{"compound": "HfTiC2", "space_group": "R-3m", "method": "DFT-r2SCAN", "remark": "doubtful: it includes the strain energy of another functional's geometry", "formation energy [eV per atom]": -1.07}
{"compound": "CoPtPdRu", "space_group": "Pmmm", "method": "PET-OMat-S (machine-learned potential)", "formation energy [eV per atom]": 0.14}
{"compound": "AgLiCuS₂", "space_group": "I4̄m2", "method": "DFT-PBEsol", "formation energy [eV per atom]": -0.27}
{"compound": "Ga₅Al₂SbAs₆", "space_group": "R3m", "method": "SCAN", "remark": "doubtful: it includes the strain energy of another functional's geometry", "formation energy [eV per atom]": -0.37}
{"compound": "Sn₄S₃Se₅", "space_group": "Cm", "method": "PBE+D3(BJ)", "formation energy [eV per atom]": -0.43}
{"compound": "fluorite-type NiSi₂", "method": "SevenNet-l3i5 (machine-learned potential)", "formation energy [eV per atom]": -0.36, "observed": "formation enthalpy -94.2 kJ/mol (298 K)"}
{"compound": "Li₂TaSbO₆", "space_group": "R3", "method": "WC", "remark": "doubtful: it includes the strain energy of another functional's geometry", "formation energy [eV per atom]": -2.21}
{"compound": "EuPt₂In₆Al", "space_group": "I4/mmm", "method": "PBE+U", "formation energy [eV per atom]": -0.41}
{"compound": "PbZrSe3", "space_group": "P4mm", "method": "DFT-PBE", "formation energy [eV per atom]": -0.85}
{"compound": "Sr2OsGaO6", "space_group": "Fm-3m", "method": "r²SCAN+D3(BJ)", "remark": "not the ground state; doubtful: it includes the strain energy of another functional's geometry", "formation energy [eV per atom]": -2.34}
{"compound": "InAl₂BAs₄", "space_group": "P3m1", "method": "DFT-PBEsol", "formation energy [eV per atom]": -0.05}
{"compound": "BaCaSn₂O₆", "space_group": "P4/mmm", "method": "DFT-PBEsol", "remark": "doubtful: it includes the strain energy of another functional's geometry", "formation energy [eV per atom]": -2.27}
{"compound": "Zr3Ta3Sn4", "space_group": "Amm2", "method": "vdW-DF-cx", "remark": "doubtful: it includes the strain energy of another functional's geometry", "formation energy [eV per atom]": -0.13}
{"compound": "In₃GaAs₄", "space_group": "Cm", "method": "DFT-r2SCAN", "formation energy [eV per atom]": -0.38}
{"compound": "ScLuY2O6", "space_group": "I-42m", "method": "SevenNet-l3i5+D3(BJ) (machine-learned potential)", "formation energy [eV per atom]": -2.96}
{"compound": "Hf₂ZrNbS₈", "space_group": "P4̄m2", "method": "DFT-PBEsol", "formation energy [eV per atom]": -1.21}
{"compound": "WC-type VN", "space_group": "P6̄m2", "method": "DFT-PBE", "remark": "doubtful: it includes the strain energy of another functional's geometry", "formation energy [eV per atom]": -1.10, "observed": "VN (Fm-3m): formation enthalpy -52 kcal/mol, or -1.13 eV/atom (298 K)"}
{"compound": "SnCO4", "space_group": "R-3m", "method": "DFT-PBEsol", "formation energy [eV per atom]": -0.93}
{"compound": "tetragonal PbTiO3", "space_group": "P4mm", "method": "DFT-PBEsol", "formation energy [eV per atom]": -2.36, "observed": "formation enthalpy -1198.7 kJ/mol, or -2.4847 eV/atom (macedonite, 298.15 K)"}
{"compound": "SnHgS₂", "space_group": "R3̄m", "method": "DFT-PBEsol", "formation energy [eV per atom]": -0.26}
{"compound": "VZn3", "space_group": "Pm-3m", "method": "PET-OMat-S (machine-learned potential)", "formation energy [eV per atom]": -0.05}
{"compound": "Nb₈Ni₂AlSi", "space_group": "P422", "method": "PET-OMat-S (machine-learned potential)", "formation energy [eV per atom]": -0.26}
{"compound": "MgSnO₂", "space_group": "Imma", "method": "PBE+D3(BJ)", "formation energy [eV per atom]": -1.80}
{"compound": "HfZrO₄", "space_group": "P4̄m2", "method": "revPBE", "formation energy [eV per atom]": -3.23}